Simulation summary

compound  space group  system  theory  remark  result
trigonal HgSbP (11$\bar{2}$0)  P3m1  3.8 Å slab  DFT-HSE06  doubtful: it includes the strain energy of another functional's geometry  surface energy 0.09 J m⁻²
orthorhombic Al$_{4}$CuNi$_{4}$Pt (010)  Amm2  5.7 Å slab  DFT-HSE06  -  calculated VBM–CBM gap 0.00 eV
monoclinic Nb$_{3}$Ta$_{8}$ (110)  C2/m  4.4 Å slab  DFT-r2SCAN  -  mean density of states in a window of roughly ±0.2 eV centred on E$_{F}$ 1.148 states/eV per atom
Ni2Cu  I41/amd  (001) surface, 10.5 Å film  r²SCAN+rVV10  doubtful  spin polarization P close to the Fermi level -74.28 %
tetragonal Au$_{2}$NiMo (110)  P4mm  7.8 Å slab  r²SCAN+rVV10  -  mean density of states in a window of roughly ±0.2 eV centred on E$_{F}$ 0.654 states/eV per atom
K8Na3Tl13  R-3m  neutral K interstitial, 24-atom cell  HSE03  doubtful: the average over energy may be far from the value at the Fermi level itself, and can even change the other way  mean density of states in a window of roughly ±0.4 eV centred on E$_{F}$ 0.291 states/eV per atom
Nb2Ir9Rh  P4/mmm  -  optB86b-vdW  -  mean density of states in a window of roughly ±0.4 eV centred on E$_{F}$ 0.820 states/eV per atom
monoclinic PbSn$_{2}$Sr$_{3}$Ba$_{3}$Ge$_{3}$  C2  -  optB86b-vdW  doubtful: it includes the strain energy of another functional's geometry  E$_{f}$ -0.68 eV per atom
Cs2LiPO4  Cmc21  neutral H interstitial, 32-atom cell  r²SCAN+rVV10  -  M$_{tot}$ per cell 1 μ_B
MoWSSe$_{3}$  -  sheet  r²SCAN+D3(BJ)-ATM  -  calculated largest E$_{g}$ near the Fermi energy 1.679 eV; calculated HOMO-LUMO energy gap ΔE$_{HL}$ 1.679 eV
orthorhombic PdRb$_{2}$O$_{2}$ (010)  Immm  9.2 Å slab  DFT-HSE06  -  mean nearest-neighbor separation 2.361 angstrom; film thickness (nucleus to nucleus) 8.380 angstrom; min. internuclear distance 2.022 angstrom
rhombohedral Pb$_{2}$BaI$_{6}$  R$\bar{3}$m  neutral I vacancy (V$_{\mathrm{I}}$) (site 3 of 3), 36-atom supercell, referenced to the pure elements  rVV10  -  formation energy 3.61 eV